First-principles data

As measured, unstrained PbS (NaCl type, Fm-3m) has a band gap of 0.42 eV (300 K, direct). Calculations on galena (PbS) (Fm-3m) ((110) biaxial strain, ε∥ = +1%, ε⊥ = 0) with GW (G0W0@PBE) yield a theoretical band gap of 0.8 eV.
With sX-LDA, we obtain for HfZr2STe5 (Cm) (+1% isotropic strain within the (001) plane) a theoretical band gap of 0.0 eV.
With GGA-PBEsol, we obtain for SnGe3Si10 (R3m) a volume of 21 Å³ per atom.
With r2SCAN+D3(BJ), we obtain for orthorhombic SiSe2 (-1.5% isotropic strain within the (001) plane) an energy relative to the unstrained cell of 1.240 meV/atom and a mean in-plane stress, positive in tension of -0.443 GPa.
Calculations on Ni7Sn (P-6m2) (at the lattice parameters of Ni7Ge) with r²SCAN yield a magnetic moment of 0.4 μB per atom.
With HSE12s+SOC, we obtain for Pt5Al3 (Cmmm) a density of states within about 0.2 eV of the Fermi level of 0.259 states/eV per atom.
With HSE, we obtain for ordered MgMnS1.5Se0.5 (Cm) (under uniaxial strain of +1% in the [001] direction) a lattice constant a of 6.930 Å, a lattice constant b of 4.044 Å, a lattice constant c of 13.58 Å, a density of 2.961 g/cm³, a mean distance to the nearest neighbour of 2.458 Å and a shortest distance from Mn to its first shell of neighbours of 2.444 Å.
With HSE06+D3, we obtain for C3I3P3 (R-3c) (at 3 GPa) an electron effective mass of 0.51 electron masses.
With vdW-DF2, we obtain for Cu2GeSe3 (Cc) (strained +1.2% in shear between [100] and [010]) an energy relative to the unstrained cell of 0.262 meV/atom and a shear stress of 0.281 GPa.
Calculations on CoGe2 (C2/m) ((001) biaxial strain, ε∥ = +3%, ε⊥ = 0) with SevenNet-0 (machine-learned potential) yield an energy relative to the unstrained cell of 20.14 meV/atom and a mean in-plane stress, positive in tension of 6.676 GPa.
With PET-OMAD-S+D3(BJ) (machine-learned potential), we obtain for Ga2STe2 (Imm2) (+0.75% isotropic strain within the (100) plane) an energy relative to the unstrained cell of 0.798 meV/atom and a mean in-plane stress, positive in tension of 0.651 GPa.
Calculations on CoRh4 (I4/m) with HSE yield an elastic constant C13 of 161.0 GPa, an elastic constant C33 of 311.9 GPa, an elastic constant C44 of 145.8 GPa, a largest spin moment on one atom of 2.539 μB, a Poisson's ratio (Hill average) of 0.276 and a longitudinal speed of sound in a polycrystal of 5.671 km/s.
Calculations on MgZnSn2P4O16 (C2/m) (+3% biaxial strain in the (001) plane) with DD-PBE0 yield a theoretical smallest direct gap of 6.111 eV.
With r²SCAN, we obtain for Lu2IrCo (P4/mmm) (P = 2.5 GPa) a magnetic moment of 0.1 μB per atom.
Calculations on CrHfF6 (I4/mmm) with GGA-PBEsol yield a formation energy of -3.2 eV per atom.
With AM05, we obtain for Sn4Si3 (R3m) a theoretical band gap of 0.0 eV.
With rev-vdW-DF2, we obtain for ordered Zr0.5Ti0.5SeTe (P-3m1) a volume of 25 Å³ per atom.
With GGA-PBEsol, we obtain for La12NiAuIn4 (P-62m) a density of states within about 0.4 eV of the Fermi level of 1.140 states/eV per atom.
With HSE, we obtain for AgCu3Au3 (I4mm) a formation energy of 0.0 eV per atom.
With GGA-PBEsol, we obtain for Ba4PbO5 (I4/m) a bulk modulus of 81 GPa.
Calculations on a two-dimensional crystal of CuCl2 (uniaxial strain of +1.2% in the sheet plane, transverse to the shortest primitive vector) with HSE03 yield a theoretical band gap of 2.2 eV.
With r²SCAN, we obtain for ordered CaYO2I0.5Br0.5 (P4mm) a formation energy of -3.2 eV per atom.
With GGA-PBEsol, we obtain for HfZrPtCo (F-43m) a volume of 17 Å³ per atom.
Calculations on WSn3S5Se3 (Cm) with GGA-PBEsol yield a formation energy of -0.4 eV per atom.